W in Im-3m, ruthenium as a solute on the (110) face, unreconstructed vicinal (5 4 -1) surface, steps along [1-11], terrace width 11.6 Å, one Ru per 8.2 Å of step length, Ru adatom at a terrace site by DFT-PBEsol (remark: converged only to about 0.04 eV) → ΔΦ relative to the clean surface -0.31 eV
2H-WSe2 in P6_3/mmc, nitrogen–rhenium complex (NSe–ReW), 2H polytype, at the measured lattice, charge 0, atom: Re with 1 N at 2.03 Å and 5 Se at 2.51 to 2.53 Å, part of the defect by r2SCAN ΔSCF (remark: such values missed their lab check, which had only other elements; the frozen core may make Re's shifts too large) → Re 4f XPS chemical shift vs. Re on the W site (q = +1) -0.24 eV, Re 4f initial-state CLS vs. Re_W (q = +1) -0.26 eV, Re 4f XPS shift due to final-state effects (referenced to rhenium substituting for tungsten in the +1 charge state) 0.02 eV
Zn interstitial at the a-SiO2/a-InGaZnO4 interface, structural model 2, 6.6 Å into the amorphous InGaZnO4 from interface 2, bonded to 4 O at charge +2 by HISS (remark: one site in one model; shallow levels aren't counted; includes a wider rearrangement of the stack; the defect moves or rebonds away from this site) → q for E_VBM ≤ EF ≤ E_CBM in a-InGaZnO4 2 e
α-cristobalite SiO2 (101) with a trimethylsiloxy grafting density of 2.4 nm⁻² and a surface OH density of 2.4 nm⁻², N atom (in a molecule with no bond to the surface; bonded to 2 H and C; accepting an H bond from O) of intact adsorbed BuNH2, areal coverage of 0.61 per square nanometer by HSE06 ΔSCF on r2SCAN+rVV10 geometries (remark: its lab check passed, but had no case like this; one of several forms of this termination) → N 1s core ionization energy (relative to the vacuum level of the surface with no adsorbate, calibrated using one experimental peak) 404.13 eV
initially bare tetragonal SrTiO3(001), SrO-ended, after adsorbing 9.9 HCl per nm², 1.21 nm² cell by r2SCAN+rVV10 (remark: a rebuilt layer, which a real surface needn't reach) → N_broken (back bonds, per cell) 33
(111) surface of iridium with 25% of its fcc hollows occupied by oxygen in a 2×2 superstructure, Br atom (in Br2Si; bonded to Si, and to Ir of the surface) of reacted SiBr4 (split into Br2Si (on Ir and O) and 2 × Br (on Ir)), areal coverage of 0.98 per square nanometer by r2SCAN+rVV10 (remark: other products may be lower) → bonded Br–Si distance 2.36 Å, Br–Ir bond length to the surface 2.57 Å, z coordinate relative to the highest non-hydrogen atom of the slab without adsorbate 1.4 Å
ScAl in Pm-3m, suspended (100)-oriented film, 0.51 nm in thickness,, conduction along [011] at 300 K, 3 layers of atoms, each face ending in aluminum by RPBE on rescaled r2SCAN geometries (remark: not checked against measurements) → ballistic Landauer conductance per width 5.43 G₀/nm, conductance per unit cross-section in the ballistic limit 0.822 ×10¹⁵ S/m², ballistic conductance per unit area normalised by its bulk value 2.12, CRTA conductivity divided by the bulk value at identical τ 2.37
V_O near the HfO2/GaAs(001) interface (Ga-terminated GaAs), 0.4 Å into the amorphous HfO2 from interface 2, the lower cation-terminated (001) face of GaAs against HfO2, at a site bonded to 2 Ga + 1 Hf, Fermi level at the VBM of GaAs, against O2 molecules by DFT-r2SCAN (remark: one site in one model; not checked against measurements) → E_form(q = +1) 4.62 eV, E_form(q = 0) 4.18 eV, E_form(q = -1) 5.63 eV, E_form(q = -2) 7.00 eV
amorphous InGaZnO4 quenched at 270 K/ps, In atom (bonded to 5 O; 3.80 Å from the defect) at an O vacancy with one H 2.3 Å away (charge -1; as H on metal; the missing O was bonded to 2 In and 2 Zn; the metals nearest to the vacant site are Zn at 1.6 Å, In at 1.8 Å, Zn at 1.9 Å, In at 2.3 Å and Ga at 3.4 Å) by LAK on r2SCAN geometries (remark: such values missed their lab check, which had only other elements; a learned potential made the glass; it may ionize in a larger cell; metals trap two of the electrons, and in HSE06 such forms are almost never as stable as charge +1) → ¹¹⁵In NMR quadrupolar coupling parameter C_Q 311 MHz
(0001)-oriented α-Al2O3 with its surface hydroxylated to 15.3 bridging OH per nm², Ga atom (in Cl5Ga2; bonded to 3 Cl, and to O of the surface) of the adsorbed product of the step O-H* + Ga2Cl6 → O-Ga2Cl5* + HCl, areal coverage of 0.73 per square nanometer by r2SCAN+rVV10 (remark: the product may have lower forms) → shortest Ga–Cl bond length 2.18 Å, longest Ga-Cl bond distance 2.29 Å, Ga–O bond length to the surface 1.81 Å, z coordinate relative to the highest non-hydrogen atom of the slab without adsorbate 1.9 Å
Ga-Zn-O in the amorphous phase (Ga:Zn at. ratio 1:1), O atom (bonded to 2 Ga and 2 Zn at 1.90 to 2.14 Å), undefected host, quenched structure no. 7 by LAK on r2SCAN geometries (remark: such values missed their lab check; a learned potential made the glass) → C_Q(¹⁷O) 2.49 MHz
interstitial H near the SiO2/Si0.75Ge0.25(001) interface, with Si0.75Ge0.25 strained to match Si, amorphous SiO2 layer, 1.0 Å away from interface 2, bonded to 1 oxygen when the charge is +1 and to 1 silicon when it is -1 by HISS (remark: one site in one model; a metastable level in HSE06; its rebonding leaves an atom further out short of a bond; the same calculation in HSE06 missed its lab check) → (+1/0) charge transition level above the VBM of Si0.75Ge0.25 0.78 eV, (0/-1) charge transition level above the VBM of Si0.75Ge0.25 0.95 eV
ordered Sc0.125Al0.875N in Cm, aluminum-site iridium (IrAl), ordered-alloy cell, site 2a, N coordination number 4, mean interatomic distance to these N atoms 1.91 Å by G0W0@r2SCAN + r2SCAN relaxation energies (remark: spin-orbit coupling matters here, and is left out; less sure for a partly filled d or f shell; the host's gap may be too narrow; not converged with the cell's size; not checked against measurements) → (2+/+) charge transition level above the VBM 1.71 eV, (+/0) charge transition level above the VBM 2.60 eV, (0/−) charge transition level above the VBM 3.53 eV
amorphous In-Ga-Zn-O (In:Ga:Zn = 2:3:1), O atom (bonded to 4 Ga; 2.62 Å from the defect) at an O vacancy holding two H (charge +2; as one H on metal and a hydroxyl; the missing O was bonded to 1 In, 2 Ga and 1 Zn; nearest metals Ga at 1.8 Å, Ga at 2.3 Å, In at 2.4 Å, Zn at 2.8 Å and Ga at 3.4 Å) by DFT-r2SCAN (remark: such values missed their lab check; a learned potential made the glass; the sign means little, as η is near 1) → C_Q(¹⁷O) -3.56 MHz, asymmetry parameter η of the electric field gradient tensor 0.99
OH⁻ attack on a Zn(OH)(H2O)2-SeH cluster representing ZnSe with Zn–Se bond rupture in aqueous medium, reactants plus 3 explicit H2O, etchant conc. 1 M, hydrolysis route by r2SCAN-D4/SMD//B3LYP-D4 (remark: this method missed its lab check; the change with temperature is unreliable; the metal has fewer neighbors than in many solids, so may react far more easily than its film; the metal may hold too few waters; ωB97M-V's barriers on metals are below measured ones) → log10(k_Eyring/s⁻¹) per bond at 80 °C with 1 mol/L etchant 6.3
the aqueous cleavage of the Si-O bond of Si(C6H5)(OH)2-OSiH3 (a cluster model of a low-k film or a silane's monolayer) by HF, 3 further explicit waters, etchant at 1 mol/L, associative path by r2SCAN-D4/SMD//B3LYP-D4 (remark: this method missed its lab check; in ωB97M-V/SMD it lies below a neighboring minimum, so is no barrier from that side) → relative Gibbs energy of TS2 (hydrogen transfer, 25 °C, separated reactants as zero) 33.2 kJ mol⁻¹
vacant N site near the interface of Si3N4 on both polar faces of Al0.25Ga0.75N, 1.4 Å into the amorphous Si3N4 from interface 2, the N face, (000-1), of Al0.25Ga0.75N against Si3N4, total charge +1, reaction: the N vacancy + H2 → 2 H on its cations by r2SCAN + harmonic transition-state theory (remark: one path at one site in one model; the bonds that change differ from those named; only H's modes are counted; no tunnelling; not checked against measurements) → factor by which the reverse reaction is faster with hydrogen than with deuterium at 125 °C 2.1, factor by which the reverse reaction is faster with hydrogen than with deuterium at 400 °C 1.7
GaSb in F-43m, P substituting for Sb at the Sb core of a 90° Shockley partial, Burgers vector 1/6⟨112⟩, line along ⟨110⟩, glide plane (111), core structure: glide set, with the double-period reconstruction, one defect per 17.3 Å of line by DFT-r2SCAN (remark: this method missed its lab check in Si) → defect–dislocation interaction energy, attraction counted as positive, Fermi energy 0.07 eV above the valence band edge 0.39 eV, defect–dislocation interaction energy, attraction counted as positive, Fermi energy 0.35 eV above the valence band edge 0.39 eV
initially clean Ag(100) after adsorption of 12.0 O atoms per nm², A = 1.33 nm² per surface cell by r2SCAN+rVV10 (remark: a rebuilt layer, which a real surface needn't reach; from a provisional projection) → mean ICOHP in the starting surface of the silver–silver back bonds that remain intact, surface Ag subsequently bonded to 2 added O -0.62 eV, mean ICOHP of remaining silver–silver back bonds after the modification at surface Ag attached to 2 added O -0.39 eV
amorphous Ga2O3, Ga atom (bonded to 4 O; 3.53 Å from the defect) (the lower in coupling of 2 such) at an O vacancy (charge +2; the missing O was bonded to 4 Ga; nearest metals Ga at 2.1 Å, Ga at 2.1 Å, Ga at 2.3 Å, Ga at 2.4 Å and Ga at 3.1 Å) by LAK on r2SCAN geometries (remark: such values missed their lab check; a learned potential made the glass) → ⁷¹Ga quadrupole coupling constant (C_Q) -16.5 MHz
gas-phase ion-pair channel Nb(tert-butyl)F4 + e⁻ → NbF4⁻ + tert-butyl cation + e⁻ by ωB97M-V//ωB97X-D3(BJ) (remark: not checked against measurements; far from the other functionals) → thermochemical threshold at 0 K 6.92 eV
initially clean HfN(100) after adsorption of 19.6 F atoms per nm², removal of one surface atom as HfF(g), A = 0.81 nm² per surface cell by r2SCAN+rVV10 (remark: not checked against measurements; a rebuilt layer, which a real surface needn't reach; an upper bound; the slab may be too thin) → removal energy of the most easily removed site found, with surface species providing any ligands 7.83 eV
clean bixbyite In2O3(111) surface, etch step *OH + *OH → *O + H2O(g) (H2O forming from OH and a neighbouring OH; once the site has reacted with 2 HCl), 1.78 nm² slab model by RPBE//r2SCAN+rVV10 (remark: not checked against measurements; the initial surface may have a lower form; the product is barely a minimum) → ΔE (adsorbed products, before desorption) 1.32 eV
SiO2 on Si0.5Ge0.5(001) pseudomorphic to Si, Si dangling bond (backed by three O) (charge 0; spin moment 1 μB; 3.2 Å into the amorphous SiO2 from the interface; nearest its centre are Si at 0.0 Å, O at 1.6 Å and O at 1.6 Å) in a stack by PBEsol on HSE06 geometries (remark: atoms' shifts narrowly missed their lab check; one small model of the interface; the alloy is an ordered stand-in) → defect-induced initial-state O 1s binding-energy shift for one atom 3.6 Å from the defect center (higher-valued of 2 site types at that distance) 0.06 eV, defect-induced O 1s core-level binding-energy shift without final-state effects, for an individual atom 3.7 Å from the defect centre 0.04 eV, defect-induced Si 2p core-level binding-energy shift without final-state effects, for an individual atom 3.7 Å from the defect centre 0.03 eV, defect-induced O 1s core-level binding-energy shift without final-state effects, for an individual atom 3.8 Å from the defect centre 0.01 eV, average initial-state O 1s BE shift due to the defect for 3 atoms 3.9 Å from its center 0.01 eV